{"formula": "Cu2Cd(SeO3)2Cl2", "sg": "C2/c", "xc": "r2SCAN+U", "mean Bader basin volume V_Bader of Cu [Å^3]": 10.0, "mean Bader basin volume V_Bader of Cd [Å^3]": 15.8, "mean Bader basin volume V_Bader of Se [Å^3]": 15.4, "mean Bader basin volume V_Bader of Cl [Å^3]": 26.6, "mean Bader basin volume V_Bader of O [Å^3]": 13.6}
{"formula": "YCuO3", "sg": "P63cm, no. 185", "xc": "DFT-r2SCAN", "position of the reflectivity dip [nm]": 450, "reflectivity at the dip wavelength [%]": 11}
{"formula": "C8H14N4O6P2", "sg": "P-1, no. 2", "xc": "r2SCAN+rVV10", "O 2p electron count per atom (filled states)": 5.0, "centroid of the occupied O 2p PDOS (E_VBM = 0) [eV]": -2.66, "N 2p electron count per atom (filled states)": 3.4, "centroid of the occupied N 2p PDOS (E_VBM = 0) [eV]": -6.03}
{"formula": "C18H18FNO", "sg": "P-1", "xc": "r2SCAN+rVV10", "hole mass 2° off the c-axis [m_0]": 29}